Calculated properties

With DFT-r2SCAN, we obtain for Ca$_2$MgNi$_4$P$_3$ (space group P$\bar{4}$m2, no. 115) an imaginary part of the interband dielectric function at 0.5 eV of 52, an imaginary part of the interband dielectric function at 0.75 eV of 30, an imaginary part of the interband dielectric function at 1 eV of 23, an imaginary part of the interband dielectric function at 1.25 eV of 17, an imaginary part of the interband dielectric function at 1.5 eV of 15 and an imaginary part of the interband dielectric function at 2 eV of 12. Calculations on Sr$_2$Ag$_4$Sn$_3$Ge (space group P$\bar{4}$m2, no. 115) with DFT-r2SCAN yield an imaginary part of the interband dielectric function at 3 eV of 10 and an imaginary part of the interband dielectric function at 5 eV of 5.3. Calculations on MgZr$_3$Cu$_4$ (space group I4/mmm, no. 139) with DFT-r2SCAN yield an imaginary part of the interband dielectric function at 0.5 eV of 99, an imaginary part of the interband dielectric function at 0.75 eV of 53, an imaginary part of the interband dielectric function at 1 eV of 29, an imaginary part of the interband dielectric function at 1.25 eV of 20, an imaginary part of the interband dielectric function at 1.5 eV of 16 and an imaginary part of the interband dielectric function at 2 eV of 13. Calculations on ScCuAl$_2$ (space group Cmcm, no. 63) with DFT-r2SCAN yield an imaginary part of the interband dielectric function at 0.5 eV of 33, an imaginary part of the interband dielectric function at 0.75 eV of 31, an imaginary part of the interband dielectric function at 1 eV of 41, an imaginary part of the interband dielectric function at 1.25 eV of 36, an imaginary part of the interband dielectric function at 1.5 eV of 32 and an imaginary part of the interband dielectric function at 2 eV of 25. With DFT-r2SCAN, we obtain for VNi6Zn5 (space group Cmmm) an imaginary part of the interband dielectric function at 0.5 eV of 75, an imaginary part of the interband dielectric function at 0.75 eV of 35, an imaginary part of the interband dielectric function at 1 eV of 29, an imaginary part of the interband dielectric function at 1.25 eV of 36, an imaginary part of the interband dielectric function at 1.5 eV of 37 and an imaginary part of the interband dielectric function at 2 eV of 27. Calculations on CaZn$_{10}$In (space group Pmmm, no. 47) with DFT-r2SCAN yield an imaginary part of the interband dielectric function at 3 eV of 12 and an imaginary part of the interband dielectric function at 5 eV of 2.8. Calculations on Mg2Al3B10 (space group P6/mmm) with DFT-r2SCAN yield an imaginary part of the interband dielectric function at 0.5 eV of 6.0, an imaginary part of the interband dielectric function at 0.75 eV of 60, an imaginary part of the interband dielectric function at 1 eV of 20, an imaginary part of the interband dielectric function at 1.25 eV of 8.5, an imaginary part of the interband dielectric function at 1.5 eV of 5.2 and an imaginary part of the interband dielectric function at 2 eV of 6.5. Calculations on RuGe$_2$ (space group C2/m, no. 12) with DFT-r2SCAN yield an imaginary part of the interband dielectric function at 0.5 eV of 14, an imaginary part of the interband dielectric function at 0.75 eV of 9.4, an imaginary part of the interband dielectric function at 1 eV of 8.5, an imaginary part of the interband dielectric function at 1.25 eV of 8.4, an imaginary part of the interband dielectric function at 1.5 eV of 9.8 and an imaginary part of the interband dielectric function at 2 eV of 19. Calculations on TiVSb (space group I4/mmm, no. 139) with DFT-r2SCAN yield an imaginary part of the interband dielectric function at 0.5 eV of 49, an imaginary part of the interband dielectric function at 0.75 eV of 40, an imaginary part of the interband dielectric function at 1 eV of 35, an imaginary part of the interband dielectric function at 1.25 eV of 30, an imaginary part of the interband dielectric function at 1.5 eV of 23 and an imaginary part of the interband dielectric function at 2 eV of 17. With DFT-r2SCAN, we obtain for Ag$_5$ZnGa$_2$ (space group Pbam, no. 55) an imaginary part of the interband dielectric function at 0.5 eV of 69, an imaginary part of the interband dielectric function at 0.75 eV of 36, an imaginary part of the interband dielectric function at 1 eV of 40, an imaginary part of the interband dielectric function at 1.25 eV of 28, an imaginary part of the interband dielectric function at 1.5 eV of 15 and an imaginary part of the interband dielectric function at 2 eV of 6.0. With DFT-r2SCAN, we obtain for Pt$_3$AlB (space group R$\bar{3}$c, no. 167) an imaginary part of the interband dielectric function at 3 eV of 18 and an imaginary part of the interband dielectric function at 5 eV of 8.4. With DFT-r2SCAN, we obtain for PrPd₂Si (space group Pnma) an imaginary part of the interband dielectric function at 0.5 eV of 43, an imaginary part of the interband dielectric function at 0.75 eV of 35, an imaginary part of the interband dielectric function at 1 eV of 33, an imaginary part of the interband dielectric function at 1.25 eV of 26, an imaginary part of the interband dielectric function at 1.5 eV of 28 and an imaginary part of the interband dielectric function at 2 eV of 20.